Computed values

| Crystal | Symmetry | System | Theory | Remark | Result |
|---|---|---|---|---|---|
| the reaction Ni(iPr-amd)2* → Ni(iPr-amd)* + iPr-amd* on Ni/Si-terminated NiSi(010) (axes b < a < c) | - | iPr-amd: N,N'-diisopropylacetamidinate | optB88-vdW//rev-vdW-DF2 | the same calculation in rev-vdW-DF2 missed its lab check; the surface itself rearranges | activation barrier relative to the adsorbed reactant 0.29 eV |
| tetragonal perovskite barium titanium oxide | - | K dopant on a Ti site | r2SCAN with HSE06 band edges | the perfect host is probably unstable at 0 K; a charge may not be stable; a further charge may be stable | highest thermodynamically stable charge state 1 e; lower limit of the stable charge states -3 e |
| sinoite (disilicon dinitride oxide) | - | N on the O site next to N on the O site, charge +2, atom: O with 2 Si at 1.63 Å, 3.3 Å from the defect | r2SCAN meta-GGA | - | QTAIM atomic charge of O in the ground state -1.63 e; change in O Bader charge relative to the perfect crystal 0.01 e |
| Hf-O bond breaking by HF(aq) in HfO2 modeled as a HfF3-OHf(OH)3 cluster | - | 3 further explicit waters, etchant at 1 mol/L, a path on which the metal first binds the new group | PBE0-D3(BJ)/SMD//B3LYP-D4 | this method missed its lab check; the change with temperature is unreliable; the metal has fewer neighbors than in many solids, so may react far more easily than its film; the metal may hold too few waters; ωB97M-V's barriers on metals are below measured ones; forms with a further bridge, which can be much lower, were left out | log10 k (Eyring, per bond, k in s⁻¹, 80 °C, 1 M etchant) 4.2 |
| clean Ti(0001) | - | ordered monolayer of the amine C12H27N (R-NH2 → RNH2*, R = dodecyl), 4.49 molecules per nm², 1 per cell | r2SCAN+rVV10 on rev-vdW-DF2 geometries | not checked against measurements; r2SCAN+rVV10's magnetism here may be an artefact; without spin, though the layer may be magnetic | reaction energy per molecule relative to the uncoated surface and gas-phase molecules (negative = favorable) -2.16 eV |
| molybdenum phosphide (MoP) | P-6m2, hexagonal | free-standing 1.66 nm diameter [10-10] nanowire, 84 atoms per repeat, as Mo42P42 | r2SCAN meta-GGA | magnetic here, unlike the bulk, perhaps spuriously | mean change in bond length after relaxation, relative to the as-cut structure -0.6 %; max. NW cross-sectional width (nucleus to nucleus) 16.1 angstrom |
| post-reactive complex for TaHI4 + AlH3 → TaH2I3 + AlH2I (ligand exchange, gas phase) | - | singlet | ωB97X-D3(BJ) | - | entropy change from the isolated reactants at 298 K and 1 bar -150.0 J/(mol K); r_Ta–Al (extra reactant–reactant bond) 2.88 angstrom; order of the additional tantalum-aluminum bond between the two reacting species from Mayer analysis 0.34; r_Ta–H (extra reactant–reactant bond) 1.82 angstrom; order of the additional tantalum-hydrogen bond between the two reacting species from Mayer analysis 0.58; r_I–Al (extra reactant–reactant bond) 2.59 angstrom |
| the gas-phase protolysis RuO(NH2)2F2 + NH3 → RuO(NH2)3F + HF | - | - | ωB97M-V//ωB97X-D3(BJ) (ωB97X-V for some structures) | this method missed its lab check on activation energies | activation enthalpy ΔH‡ at 298 K for the singlet pathway from isolated reactants 27.5 kJ/mol |
| a-In-Ga-O (cation ratio In:Ga = 1:2) | - | O atom (bonded to 3 In and 1 Ga; 3.74 Å from the defect) at interstitial H (charge +1; as a hydroxyl; nearest metals Ga at 2.3 Å, In at 2.7 Å, Ga at 3.1 Å, In at 3.3 Å and Ga at 3.3 Å) | LAK on r2SCAN geometries | such values missed their lab check; a learned potential made the glass | ¹⁷O C_Q 1.89 MHz |
| amorphous In-Ga-Zn oxide (In:Ga:Zn = 4:1:1) | - | In atom (bonded to 5 O; to 4 O without the defect; 3.97 Å from the defect) at an O vacancy with one H 2.5 Å away (charge -1; as H on metal; the missing O was bonded to 4 In; the metals nearest to the vacant site are In at 1.9 Å, In at 2.0 Å, In at 2.0 Å, In at 2.4 Å and In at 3.7 Å) | r2SCAN meta-GGA | not checked against measurements; a learned potential made the glass; the structure isn't a minimum in HSE06; it may ionize in a larger cell; metals trap two of the electrons, and in HSE06 such forms are almost never as stable as charge +1; includes a lasting rearrangement of the glass; without the cell's charged background, about 0.2 eV higher per unit of positive charge; with the core hole its sign may differ | initial-state In 1s core-level shift (CLS) from the mean In binding energy in the defect-free film 0.04 eV; initial-state In 1s core-level shift (CLS) from the same atom's binding energy in the pristine structure 0.08 eV |
| baddeleyite-type hafnium dioxide | - | Ti dopant on a Hf site next to N at an interstitial site, net spin 0 μB at charge +1 and 1 μB at charge 0, in a metastable form at charge +1 | HSE06 hybrid DFT | one charge is never the lowest (negative U) | configuration-coordinate difference ΔQ between the q = +1 and q = 0 equilibrium geometries 2.55 amu^½ Å; largest single-atom relaxation between charge states +1 and 0 0.20 angstrom |
| α-cristobalite SiO2(101) with a single-silanol density of 4.9 nm⁻² | - | reaction O-SiI3* + NH3 → O-SiI2(NH2)* + HI (co-reactant's ligand exchange; following O-H* + SiI4 → O-SiI3* + HI; the grafted Si is bonded to one O of the surface), 1.63 nm² cell | transition-state theory on HSE06-D3(BJ)//r2SCAN+rVV10 with a ωB97M-V cluster correction | r2SCAN+rVV10 missed its lab check on barriers | log10 of the rate constant (s⁻¹) for reaction from the adsorbed state at 300 °C 9.4; log10 of the rate constant (s⁻¹) for reaction from the adsorbed state at 400 °C 10.1 |
| elementary step *PF → *F + *P on the Al-terminated (100) surface of NiAl | - | - | harmonic transition-state theory on rev-vdW-DF2 | this method missed its lab check on barriers; no saddle, as the path falls straight to the products | base-10 logarithm of the forward reaction rate constant in s⁻¹ at 200 °C 10.9; base-10 logarithm of the forward reaction rate constant in s⁻¹ at 300 °C 11.1; base-10 logarithm of the forward reaction rate constant in s⁻¹ at 400 °C 11.3; log10 of the backward rate constant in site⁻¹ s⁻¹ at 300 °C and unit coverages -5.5 |
| c-boron nitride | - | Ti dopant on a B site, charge 0, spin 1/2, about D2d symmetry, nucleus: B with 4 N at 1.55 to 1.57 Å, 4.44 Å from the atom with the most spin, mean of 8 alike | HSE06 hybrid DFT | - | C_Q(¹¹B) -0.11 MHz; atomic spin population (Voronoi partitioning) 0.000 electrons |
| hexagonal gallium(III) nitride | - | In dopant on a Ga site next to a Mn dopant on a Ga site, charge +1, spin 3/2, about C1 symmetry, nucleus: Ga with 4 N at 1.93 to 2.01 Å, 3.18 Å from the atom with the most spin | PBEsol on HSE06 geometries | the isotropic part lacks core polarization | A_iso(⁶⁹Ga) 17.4 MHz; Ga-69 dipolar hyperfine constant A_dip (A∥ = A_iso + 2A_dip) 1.29 MHz |
| a-In-Zn-O (cation ratio In:Zn = 1:2) | - | In atom (bonded to 4 O and 1 H; to 5 O without the defect; 2.33 Å from the defect) at an O vacancy holding one H (charge +1; as H on metal; the missing O was bonded to 2 In and 1 Zn; nearest metals Zn at 1.8 Å, In at 2.0 Å, In at 2.3 Å, In at 3.2 Å and Zn at 3.5 Å) | r2SCAN meta-GGA | not checked against measurements; a learned potential made the glass; without the cell's charged background, about 0.2 eV higher per unit of positive charge; with the core hole its sign may differ | initial-state In 1s core-level shift (CLS) from the mean In binding energy in the defect-free film 0.68 eV; initial-state In 1s core-level shift (CLS) from the same atom's binding energy in the pristine structure 0.65 eV |
| IrCl3* → IrCl2* + Cl* on Ir(111) precovered with 9.7 O/nm² | - | 1.03 nm² cell | optB88-vdW//rev-vdW-DF2 | the same calculation in rev-vdW-DF2 missed its lab check on clean surfaces' barriers; the layer rearranges into a higher form than its reference, and a lower one may exist; the search may have missed a lower arrangement of the layer | activation barrier relative to the adsorbed reactant 0.49 eV; energy of the activated complex relative to the reactant in the gas phase -2.15 eV; transition-state energy relative to that on the clean surface, both referenced to the gas phase 2.06 eV |
| amorphous Ga2O3 (a-Ga2O3) | - | H atom (of a hydroxyl; nearest O at 0.991 and 1.68 Å; its O has Ga at 1.86 Å (which has 4 O), Ga at 1.91 Å (5 O)) at interstitial H (charge -1; as a hydroxyl; nearest metals Ga at 2.5 Å, Ga at 2.5 Å, Ga at 2.7 Å, Ga at 3.2 Å and Ga at 3.2 Å) | HSE06 on r2SCAN geometries | such values missed their lab check, which had only other elements; a learned potential made the glass; metals trap two of the electrons | ²H quadrupole coupling constant C_Q 0.211 MHz; electric-field-gradient (EFG) asymmetry η 0.10 |
| calcium fluoride (CaF2) | Fm-3m, cubic | Na dopant on a Ca site next to H at an interstitial site, charge 0, C2v symmetry, atom: the defect's Na, with 1 H and 8 F as neighbours | r2SCAN meta-GGA | - | Einstein frequency along the stiffest axis (all other atoms fixed) 260 cm⁻¹; Einstein wavenumber along the intermediate principal axis (all other atoms fixed) 206 cm⁻¹; single-atom vibrational frequency in the softest direction with all other atoms frozen 157 cm⁻¹ |
| a bilayer of H-MoSeTe (Te-Mo-Se from the bottom) on H-MoSeTe (Se-Mo-Te from the bottom) in AbA BcB stacking | - | sites lettered from the bottom, anions in capitals | DFT-LDA | not checked against measurements | valence-band maximum (VBM) vs. vacuum above the slab -5.760 eV; conduction band edge with respect to the vacuum level above the slab -4.585 eV |
| tantalum metal (Ta) | Im-3m, cubic | randomly placed Nb atoms on Ta sites, 6.0 per 100 lattice sites | LDA on PBEsol geometries | - | N(E_F) 1.2 states/(eV atom) |
| GaAl7N8 | Cm, monoclinic | C dopant on a N site, an ordered alloy, on the 2a site with 3 Al + 1 Ga neighbours at a mean 1.91 Å | HSE06 hybrid DFT | a charge may not be stable; the host's gap may be too narrow; not checked against measurements | E(+/3+) - E_VBM 0.22 eV; E_CBM - E(+/3+) 5.01 eV |
| a W vacancy near the interface of amorphous HfO2 on monolayer WSe2 | - | 3.2 Å into the monolayer WSe2 from interface 2, at a site bonded to 6 Se | HSE06+D3(BJ) | one site in one model; a broken-symmetry spin state | spin-only total magnetic moment of the supercell, charge state -2 0.00 μB; minimum selenium–selenium separation across the vacancy in the -2 charge state 3.16 angstrom; maximum Hirshfeld spin moment on a single atom (W), charge state -2 -0.34 μB |
| Al(CH3CH(CH2)CH3)3I adsorbed on Al/Cu-terminated θ-CuAl2(101) | - | - | optB88-vdW//rev-vdW-DF2 | the same calculation in rev-vdW-DF2 missed its lab check | ΔE_form (ref. Al(s), CH4(g), HI(g), H2(g)) 4.72 eV |
| hydroxylated anatase TiO2(001) at a terminal OH coverage of 4.7 nm⁻² | - | C atom (in C4H12NSi; bonded to 2 H, N and C; one of 2 alike) of the adsorbed product of the step O-H* + SiH2(NEt2)2 → O-SiH2(NEt2)* + HNEt2, coverage 0.78 per nm² | r2SCAN+rVV10 | the real surface's full reconstruction is left out; the product may have lower forms | shortest C-H bond distance 1.09 angstrom; max. C-H bond distance 1.10 angstrom; C-N bond distance 1.46 angstrom; d(C–C) 1.52 angstrom; vertical offset Δz from the highest non-H atom of the pre-adsorption surface 1.8 angstrom |
| an extra Ti atom in amorphous Si4O5N2 | - | charge +2, Fermi level at mid-gap, mean over cells' lowest sites | r2SCAN meta-GGA | not checked against measurements; a learned potential made the glass; charge or spin leaves the guest in some cells | formation energy in the Ti-rich limit (bulk Ti reference) 1.49 eV; solution energy relative to an isolated Ti atom -3.15 eV |
| a-Ga-Zn-O (cation ratio Ga:Zn = 2:1) | - | Ga atom (neighbours O at 1.82, 1.84, 1.88 and 1.89 Å; nearest metal Ga at 2.94 Å; 4.28 Å from the defect) at an O vacancy holding one H (charge 0; as H on metal; the missing O was bonded to 2 Ga and 1 Zn; nearest metals Ga at 1.8 Å, Ga at 2.0 Å, Zn at 2.4 Å, Ga at 3.6 Å and Ga at 3.6 Å) | HSE06 on r2SCAN geometries | a learned potential made the glass; it may ionize in a larger cell; this form is never the stable one in HSE06 | s contribution to the local spin moment in the PAW sphere 0.004 electrons; n_p↑ − n_p↓ within the atomic PAW sphere 0.004 electrons; d component of the site-projected spin magnetisation (PAW sphere) 0.001 electrons |
| N2H4* + F* → NH2NH* + HF* over Mo(321) at an F precoverage of 10.8 per nm² | - | 1.11 nm² cell | optB88-vdW//rev-vdW-DF2 | the same calculation in rev-vdW-DF2 missed its lab check on clean surfaces' barriers | reverse activation barrier from the separately adsorbed products 0.55 eV |
| clean Co(0001) | - | ordered monolayer of the amine C10H6F17N (R-NH2 → RNH2*, R = 1H,1H,2H,2H-perfluorodecyl), 3.81 molecules per nm², 2 per cell | BEEF-vdW on rev-vdW-DF2 geometries | not checked against measurements | reaction energy per molecule relative to the uncoated surface and gas-phase molecules (negative = favorable) -1.34 eV; φ (uncoated substrate) 5.14 eV |
| bilayer of GaSe-type GaInTe2 (Te-In-Ga-Te from the bottom) on GaSe-type GaInTe2 (Te-Ga-In-Te from the bottom) in AbbA CbbC stacking | - | sites lettered from the bottom, anions in capitals | DFT-LDA | not checked against measurements | energy relative to AbbA BaaB stacking 0.98 meV per unit cell; interlayer separation measured between the facing planes of atoms 3.099 angstrom; interlayer shear mode (SM) frequency for rigid layers 14.3 cm⁻¹; interlayer breathing mode frequency in the rigid-layer approximation 21.2 cm⁻¹ |
| bare CoSi2(111), ending in a Si-Co-Si trilayer | - | surface Co atom (bonded to 7 Si, and to I of the adsorbate; 0.5 Å below the adsorbate-free surface's top heavy atom) beside reacted HfI4 (split into HfI3 (on Co and Si) and I (on Co and Si)), coverage 0.91 per nm² | r2SCAN ΔSCF on r2SCAN+rVV10 geometries | its lab check passed, but had no case like this; other products may be lower | Co 2p3/2 binding energy shift relative to the substrate peak -0.23 eV; initial-state contribution to the Co 2p3/2 core-level shift relative to the substrate peak -0.10 eV; Co 2p3/2 XPS shift due to final-state effects, measured from the substrate's own peak -0.13 eV |
| amorphous mixed oxide of indium, gallium and zinc in the atomic proportions 1:3:6 | - | O atom (bonded to 1 In, 2 Ga and 1 Zn; 3.05 Å from the defect) at interstitial H (charge +1; as a hydroxyl; nearest metals Zn at 2.3 Å, Zn at 2.4 Å, Zn at 2.5 Å, Zn at 2.6 Å and In at 2.8 Å) | r2SCAN meta-GGA | such values missed their lab check; a learned potential made the glass; includes a lasting rearrangement of the glass | ¹⁷O C_Q -2.59 MHz; electric-field-gradient (EFG) asymmetry η 0.80 |